First-principles data

Mn3Fe5 (R-3m) by PBEsol+DMFT (remark: not the ground state) => largest persistent d-electron local moment in the paramagnet 0.643 Bohr magnetons, maximum equal-time d-shell moment 2.092 Bohr magnetons, mass enhancement m*/m 1.843
ordered InSe0.5S0.5 (Pmn2_1), two-dimensional crystal, 1 ML by HISS => computed direct band gap 2.909 eV
La8Bi2AsP3Te2 (C2/m) by HSE06 => computed band gap 0.00 eV
ScPd2Ni (P4/mmm), Cu_Ni, 12.5% Cu-doped by r2SCAN => electronic DOS in a window of about ±0.4 eV centered on the Fermi energy 0.610 states/eV per atom, spin polarisation in the vicinity of the Fermi level -39.97 %, highest spin magnetic moment among all atomic sites 0.391 Bohr magnetons
MoSTe (Pnma) by r2SCAN+D3(BJ) => cell length a 13.91 Å, b 3.340 Å, c 5.727 Å
SrPdCuAsSb (P4/nmm) by r2SCAN => electronic DOS in a window of about ±0.2 eV centered on the Fermi energy 0.406 states/eV per atom
Mg3Zn3Se4Te2 (P3m1), As_Te (site 1 of 2), 1 out of 6 by HSE06 (remark: doubtful: the cells may be in different spin or electronic states, so their differences needn't come from the stated change) => computed largest energy gap near the Fermi level 1.756 eV, M_tot per cell 0.000 Bohr magnetons, highest spin magnetic moment among all atomic sites 0.000 Bohr magnetons
PtCu3 (Pm-3m), V substituting for Pt, 1 in 8 by HSE06 (remark: doubtful: it includes the strain energy of another functional's geometry) => substitution energy 0.84 eV
Ba2MnO3 (C2/c), Sr_Ba (site 2 of 2), 1 out of 8 by PBEsol+DMFT (remark: not the ground state) => largest persistent d-electron local moment in the paramagnet 4.754 Bohr magnetons, maximum equal-time d-shell moment 4.780 Bohr magnetons
Ni2Pd4AgBi (P4/mmm) by HSE06 => V/N 15.7 A^3/atom
Mg3Zn3S5Se(010) slab (Cm), 5.9 Å slab by PBEsol => ionization potential (IP) 5.91 eV
TaS2 (R-3m), Ru substituting for Ta, 25% Ru by r2SCAN => electronic DOS in a window of about ±0.4 eV centered on the Fermi energy 0.470 states/eV per atom, spin polarisation in the vicinity of the Fermi level -19.82 %, M_tot per cell 1.841 Bohr magnetons, highest spin magnetic moment among all atomic sites 1.276 Bohr magnetons